According to PBEsol, cubic ordered Al0.75In0.25Sb (P-43m) has a density of 4.640 g/cm³, a mean distance to the nearest neighbour of 2.694 Å, a lattice constant a of 6.252 Å, a mean distance from Al to its 4 nearest neighbours of 2.680 Å and a mean distance from In to its 4 nearest neighbours of 2.793 Å.